Rb₄Pu₃SnTe₈ (rubidium plutonium tin telluride) (No. 166) by r2SCAN+rVV10 => DOS at EF with SOC 0.65 per eV per atom
intermetallic Au₂ZrAl (No. 225) by r2SCAN => DOS at EF with SOC 0.30 per eV per atom
ScHfTa₂C₄ (scandium hafnium tantalum carbide) (No. 10) by r2SCAN => DOS at EF with SOC 0.19 per eV per atom, binding energy per atom relative to free atoms (SOC included) 7.84 eV atom⁻¹
Mg2HfPd3 (Cmmm) by r2SCAN => DOS at EF with SOC 0.45 per eV per atom
AgSn₃Te₄ (silver tin telluride) (No. 139) by r2SCAN+rVV10 => DOS at EF with SOC 0.40 per eV per atom
Hf5AuSb3 (P63/mcm) by r2SCAN => DOS at EF with SOC 0.37 per eV per atom
K₃Pu₂VS₆ (potassium plutonium vanadium sulfide) (No. 12) by r2SCAN => DOS at EF with SOC 0.33 per eV per atom
intermetallic FeNi₁₂Pt₃ (No. 123) by r2SCAN => DOS at EF with SOC 1.10 per eV per atom, binding energy per atom relative to free atoms (SOC included) 4.77 eV atom⁻¹
Nb2RhAu2 (Immm) by r2SCAN => DOS at EF with SOC 0.63 per eV per atom
intermetallic HfNiIr (No. 194) by r2SCAN => DOS at EF with SOC 0.55 per eV per atom, binding energy per atom relative to free atoms (SOC included) 6.43 eV atom⁻¹
AgIr₃O₉ (silver iridium oxide) (No. 11) by r2SCAN => DOS at EF with SOC 0.58 per eV per atom
La₄Sb₂PTe (No. 10) by r2SCAN+rVV10 => DOS at EF with SOC 0.29 per eV per atom
intermetallic Fe₄PdPt (No. 216) by r2SCAN => DOS at EF with SOC 0.47 per eV per atom
Cs₂U₂Te₅ (cesium uranium telluride) (No. 64) by r2SCAN+rVV10 => DOS at EF with SOC 0.40 per eV per atom
Na₃NpV₂Se₆ (sodium neptunium vanadium selenide) (No. 12) by r2SCAN => DOS at EF with SOC 0.66 per eV per atom
Ba2LaIn2Sb4 (C2/m) by r2SCAN+rVV10 => DOS at EF with SOC 0.38 per eV per atom